* molybdenum triboride (R-3m): r²SCAN shear modulus 234 GPa, Young's modulus 548 GPa, Poisson ratio 0.17, density 5.83 g/cm³, hydrostatic bulk modulus 277 GPa, universal anisotropy index 0.25